First-principles data

GGA-PBE predicts that Hf3Ti3Al6C10 in P-3m1 has a density of states within about 0.4 eV of the Fermi energy of 0.116 states/eV per atom.
revPBE+D3(BJ) predicts that CuGe2N3 in Cmc21 (-0.8% biaxial strain in the (001) plane) has a density of states within about 0.4 eV of the Fermi energy of 0.044 states/eV per atom.